Calculated properties

r2SCAN+rVV10//rev-vdW-DF2 run on Al(CH₃)₃* on Rh(111) bearing 2.5 pre-adsorbed N,N′-dimethylacetamidinate (Me-amd) ligands per nm², 1.57 nm² cell, Me-amd: N,N'-dimethylacetamidinate (remark: the same calculation in rev-vdW-DF2 missed its lab check on clean surfaces; an adsorbed state may be short-lived; the slab's lower magnetic state isn't used; the clean surface's cell may differ in width) finished: E_ads − E_ads(clean surface), positive if weaker = 0.60 eV
optB88-vdW//rev-vdW-DF2 run on MoCl₄ adsorbed on Mo(321) with a precoverage of 7.2 CO nm⁻², 1.11 nm² cell (remark: the same calculation in rev-vdW-DF2 missed its lab check on clean surfaces; the layer rearranges into a higher form than its reference, and a lower one may exist; an adsorbed state may be short-lived; it may split as it lands) finished: E_ads − E_ads(clean surface), positive if weaker = 2.09 eV
r2SCAN+rVV10//rev-vdW-DF2 run on OOH adsorbed on a Ru(0001) slab already carrying 1.9 chd per nm², 1.59 nm² cell, chd: 1,3-cyclohexadiene (remark: the same calculation in rev-vdW-DF2 missed its lab check on clean surfaces; an adsorbed state may be short-lived; a bond is so stretched that an adsorbate may be little more than its pieces; includes a transfer of charge that depends on the cell, and is probably overstated; the clean surface was searched harder than the layer; the clean surface's cell may differ in width) finished: E_ads − E_ads(clean surface), positive if weaker = 0.23 eV
r2SCAN+rVV10//rev-vdW-DF2 run on adsorbed MoO₂Br₂ on tetragonal MoSi₂(112) (Si termination, 6.5 Br/nm² preadsorbed), 1.24 nm² cell (remark: the same calculation in rev-vdW-DF2 missed its lab check on clean surfaces; the surface itself rearranges; it may split as it lands; an adsorbed state may be short-lived; the layer has a lower arrangement that the search missed) finished: E_ads − E_ads(clean surface), positive if weaker = 0.98 eV
r2SCAN+rVV10//rev-vdW-DF2 run on atomic H adsorbed on Ir(111) precovered with 1.9 (Cp) per nm², 1.61 nm² cell (remark: the same calculation in rev-vdW-DF2 missed its lab check on clean surfaces; the layer has a lower arrangement that the search missed; the clean surface's cell may differ in width) finished: E_ads − E_ads(clean surface), positive if weaker = -0.02 eV
rev-vdW-DF2 run on SiHI₂ adsorbed on Co/Si-terminated CoSi(100) precovered with 3.2 Me-amd per nm², 1.56 nm² cell, Me-amd: N,N'-dimethylacetamidinate (remark: this method missed its lab check on clean surfaces; the layer has a lower arrangement that the search missed; the clean surface's cell may differ in width) finished: E_ads − E_ads(clean surface), positive if weaker = 1.38 eV
RPBE//rev-vdW-DF2 run on SiH₃CH₃ on Ni/Si-terminated NiSi(111) with 6.9 preadsorbed Cl atoms/nm², 1.16 nm² cell (remark: the same calculation in rev-vdW-DF2 missed its lab check on clean surfaces; it binds differently on the clean surface) finished: E_ads − E_ads(clean surface), positive if weaker = 0.38 eV
r2SCAN+rVV10//rev-vdW-DF2 run on SiHCl3 adsorbed on Ni-terminated δ-Ni2Si(100) (axes b < a < c) precovered with 22.9 Ni per nm², 1.05 nm² cell (remark: the same calculation in rev-vdW-DF2 missed its lab check on clean surfaces; may include the slab's own magnetism; an adsorbed state may be short-lived; it may split as it lands; it binds differently on the clean surface) finished: E_ads − E_ads(clean surface), positive if weaker = 0.68 eV